Computed values

The (110) surface of Cr2FeAl (space group F-43m) (4.0 Å film) was studied in DFT-PBEsol (remark: doubtful), where its surface energy σ equals 2.4 J/m².
The (110) facet of cubic CaLaPdAu (space group F-43m) (7.6 Å thick film) was studied in DFT-PBEsol, where its surface energy σ equals 0.8 J/m².